DFT results

r2SCAN+rVV10 predicts that a random alloy of TiTeS [P-3m1] has a mean nearest-neighbor Ti–Te bond distance of 2.77 Å and a mean nearest-neighbor Ti–S bond distance of 2.42 Å.
r²SCAN predicts that a random alloy of V0.5Mg0.5B2 [P6/mmm] has a mean nearest-neighbor V–B bond distance of 2.35 Å and a mean nearest-neighbor Mg–B bond distance of 2.40 Å.
r²SCAN predicts that a random alloy of Sr0.75Ca0.25WO4 [I41/a] has a mean nearest-neighbor Sr–O bond distance of 2.58 Å and a mean nearest-neighbor Ca–O bond distance of 2.50 Å.
r²SCAN gives a random alloy of Mo0.619Cr0.381Si2 [P6222] a mean nearest-neighbor Mo–Si bond distance of 2.59 Å and a mean nearest-neighbor Cr–Si bond distance of 2.55 Å.
r²SCAN gives a random alloy of YSi0.25Co0.75 [Cmcm] an average NN distance d(Si–Si) of 2.40 Å, a mean nearest-neighbor Si–Co bond distance of 2.38 Å and an average NN distance d(Co–Co) of 2.24 Å.
r²SCAN gives a random alloy of Co2Fe0.25Hf0.75Al [Fm-3m] a mean nearest-neighbor Co–Fe bond distance of 2.49 Å and a mean nearest-neighbor Co–Hf bond distance of 2.59 Å.
r2SCAN+rVV10 predicts that a random alloy of Hf0.762W0.238Se2 [P-3m1] has a mean nearest-neighbor Hf–Se bond distance of 2.66 Å and a mean nearest-neighbor W–Se bond distance of 2.61 Å.
r2SCAN+U gives a random alloy of Ni0.625Zn0.375WO4 [P2/c] a mean nearest-neighbor Ni–O bond distance of 2.07 Å and a mean nearest-neighbor Zn–O bond distance of 2.09 Å.
r2SCAN+rVV10 predicts that a random alloy of Hf(S0.936O0.064)2 [P-3m1] has a mean nearest-neighbor Hf–S bond distance of 2.54 Å and a mean nearest-neighbor Hf–O bond distance of 2.10 Å.
r²SCAN gives a random alloy of GaP0.636As0.364 [F-43m] a mean nearest-neighbor Ga–P bond distance of 2.37 Å and a mean nearest-neighbor Ga–As bond distance of 2.44 Å.
r²SCAN predicts that a random alloy of Cu0.125Ag0.875AlS2 [I-42d] has a mean nearest-neighbor Cu–S bond distance of 2.36 Å and a mean nearest-neighbor Ag–S bond distance of 2.56 Å.
r²SCAN predicts that a random alloy of MnPd0.5Ni0.5 [P4/mmm] has a mean nearest-neighbor Mn–Pd bond distance of 2.66 Å, a mean nearest-neighbor Mn–Ni bond distance of 2.61 Å, an average NN distance d(Pd–Pd) of 2.77 Å, a mean nearest-neighbor Pd–Ni bond distance of 2.73 Å and an average NN distance d(Ni–Ni) of 2.69 Å.